According to transition-state theory on ωB97M-V//r2SCAN+rVV10, the reaction O-H* + AlMe3 → O-AlMe2* + CH4 (AlMe3 = trimethylaluminium) at a full inhibitor layer of (dimethylamino)trimethylsilane (bound by SiMe3(NMe2) + H* → SiC3H9* + C2H7N; 2.8 per nm²), less one molecule per cell, on amorphous SiO2 with 4.1 OH per nm² (1.45 nm² cell, gas at 10 Pa) (remark: not checked against measurements; one patch of a glass that a learned potential made; the slab has a lower form; with estimated vibrations) has a log10 of the net rate per site in s⁻¹, ignoring competing reactions (150 °C) of 1.1, a log10 of the net rate per site in s⁻¹, ignoring competing reactions (250 °C) of 0.5 and a log10 of the net rate per site in s⁻¹, ignoring competing reactions (350 °C) of 0.1.